ordered In0.75Ga0.25N (Pm, #6) by r²SCAN → average nearest-neighbor distance at the 4-coordinate N site 2.113 Å